At the HSE level, neutral antisite As on the P sublattice (As_P) (site 1 of 4) in Al₅P₄As [No. 8] (50-atom supercell, referenced to the pure elements) shows a formation enthalpy of 0.25 eV.
At the r²SCAN level, the (110) surface of Mg2ScZn [P4mm] (4.4 Å film) shows an average nearest-neighbor distance of 2.812 Å, a film thickness (nucleus to nucleus) of 2.578 Å and a closest atom–atom distance of 2.722 Å.